crystal, symmetry, method, remark, formation energy [eV/atom]
sodium indium rhodium selenide (Na4In3RhSe8), R-3m, TPSS, doubtful: it includes the strain energy of another functional's geometry, -0.81